Ga5Bi2AsSb2 (I-4m2, tetragonal); MS1; D(E) averaged from about 0.2 eV below to about 0.2 eV above E_F 0.032 states/eV per atom
Cs2TlInCl6 (P4/mmm); PBEsol; D(E) averaged from about 0.2 eV below to about 0.2 eV above E_F 0.164 states/eV per atom
intermetallic MoRhCoCu (F-43m, cubic); PBEsol (remark: not the ground state); D(E) averaged from about 0.2 eV below to about 0.2 eV above E_F 0.867 states/eV per atom; mean magnitude of the group velocity on the Fermi surface 1.810 10⁵ m/s; spin polarisation in the vicinity of the Fermi level 42.03 %; c11 220.1 GPa; c12 260.6 GPa; c44 104.2 GPa
VGe2 (P6222), +2% biaxial strain in the (0001) plane, other dimensions held; PBEsol (remark: doubtful: the average over energy may be far from the value at the Fermi level itself, and can even change the other way); D(E) averaged from about 0.2 eV below to about 0.2 eV above E_F 0.621 states/eV per atom
NiMo2Si2 (C2/m), -1% uniaxial strain along [001]; OFR2; D(E) averaged from about 0.2 eV below to about 0.2 eV above E_F 0.496 states/eV per atom
intermetallic Ti2PdNiGa4 (Amm2, orthorhombic); MGGAC; D(E) averaged from about 0.2 eV below to about 0.2 eV above E_F 0.601 states/eV per atom
HfPd2Te3Se3 (P3m1, trigonal); r2SCAN; D(E) averaged from about 0.2 eV below to about 0.2 eV above E_F 0.313 states/eV per atom
intermetallic Pt2NiCo3 (C2/m, monoclinic); PBEsol; D(E) averaged from about 0.2 eV below to about 0.2 eV above E_F 1.068 states/eV per atom; spin polarisation in the vicinity of the Fermi level -67.01 %; Voigt–Reuss–Hill shear modulus 117.9 GPa; aggregate Young's modulus Y (VRH) 305.4 GPa; largest single-site spin moment (m_max) 1.847 μ_B; Poisson's ratio (Hill) 0.295